DFT results

Compound	Space group	System	Method	Remark	net spin moment [μB/atom]
MnPt6In	P4/mmm	+5.4% shear strain between [110] and [001]	SCAN	-	0.6
hexagonal iron(II) sulfide (FeS)	P-6m2	at 3 GPa	PBEsol+SOC	not the ground state	1.0
orthorhombic triuranium octoxide (U3O8)	Cmmm	input structure: Cmmm, No. 65	HSE12s	-	0.2
tetragonal Co2YP2	I4/mmm	-	DFT (LDA)	-	0.2